Calculated properties

We ran r2SCAN on MnNi5 (P-62m) (-2.25% biaxial strain in the (0001) plane, other dimensions held) and found that its magnetization M is 1.13 μB per atom.
We ran MACE-MPA-0 (machine-learned potential) on CuHfF6 (copper hafnium fluoride) (R-3) and found that its volume per atom is 15.9 Å³ per atom.
When a sheet of Sn3S4Se2 (+1.5% biaxial strain in its plane) is calculated with r2SCAN, the theoretical bandgap energy is 1.38 eV.
When AuCuIn2 intermetallic (P-6m2) is calculated with LDA (remark: doubtful), the mean Fermi velocity ⟨vF⟩ is 9.316 10⁵ m/s.